Simulation summary

α-quartz SiO2 (P3221), interstitial F next to interstitial H, charge -1, spin 1/2, about C1 symmetry, nucleus: O with 2 Si at 1.60 to 1.70 Å, 2.29 Å from the atom with the most spin / PBEsol on HSE06 geometries (remark: this charge is never the stable one) / isotropic hyperfine interaction with the oxygen-17 nucleus -29.2 MHz / axial component of the ¹⁷O hyperfine tensor, (A∥ − A$_{iso}$)/2 -9.25 MHz / e²qQ/h for ¹⁷O -4.63 MHz / spin density integrated over the atom's Voronoi cell 0.054 electrons